Simulation summary

anti-La2O3-type magnesium nitride | r²SCAN | mean electron mass 0.22 electron masses
Pt3B2 (space group P63/mmc, hexagonal), NSP calculation | r²SCAN | energy of formation -0.2 eV per atom
Be2Mg2La3Si4 (space group Pmmm, orthorhombic) | r²SCAN | density 4.29 g/cm³ | energy above competing phases 11 meV/atom | cohesive energy 4.35 eV/atom | states at Fermi level 0.45 per eV per atom
NaK2B3O6 (space group C2/c, monoclinic) | r²SCAN | density 2.44 g/cm³ | cohesive energy 5.64 eV/atom